Task: estimate the rev-vdW-DF2 result for cyclo[C(CH2CH2)CH(O)CHCHCHCH]* + O* → cyclo[C(CH2CH)CH(O)CHCHCHCH]* + OH* on Ru(10-11).
Answer: C-H bond length in the transition state (breaking bond) 1.58 Å, transition-state H–O distance for the bond being formed 1.31 Å, magnitude of the imaginary vibrational wavenumber at the saddle point, slab kept rigid 1561 cm⁻¹, q_Bader(ads) at the TS -1.79 e and ΔE_ZPE‡ for the forward reaction -0.12 eV